Computed values

With r²SCAN, we obtain for Nb6Mo5Rh (space group Immm) a calculated VBM–CBM gap of 0.00 eV.